Simulation summary

## Si6C5Ge (P31m)
r2SCAN results
calculated largest spacing between adjacent energy levels near the Fermi level: 1.864 eV
calculated energy gap between occupied and unoccupied states: 1.864 eV

## Cd$_{3}$Zn$_{3}$S$_{4}$Se$_{2}$ (P3m1)
LDA results
calculated largest spacing between adjacent energy levels near the Fermi level: 0.827 eV
calculated energy gap between occupied and unoccupied states: 0.827 eV

## MgZnSiO$_{4}$ (Imma), gallium at the silicon position (GaSi), 1 in every 4 substituted
PBE results
remark: doubtful
calculated largest spacing between adjacent energy levels near the Fermi level: 2.831 eV

## ordered W$_{0.75}$Mo$_{0.25}$Te$_{2}$ (Pmm2)
MS2 results
calculated largest spacing between adjacent energy levels near the Fermi level: 0.810 eV
calculated energy gap between occupied and unoccupied states: 0.810 eV